Formula	Case	Method	Remark	Net Rh growth per cycle (400 °C) [atoms/nm²]
Rh(hfac)(CO)₂/N₂H₄ thermal ALD process for Rh on Rh(211)	doses: 10 Pa for 2 s then 100 Pa for 10 s, with 5 s purges, hfac: hexafluoroacetylacetonate	a mean-field microkinetic model on optB88-vdW//rev-vdW-DF2 (worse than guessing on published processes)	this model missed its lab check; every site acts as a step edge in the model; the precursor already loosens a ligand as it lands; the model has no sink for the precursor's carbon, so any that stays limits growth; self-limited growth	2.6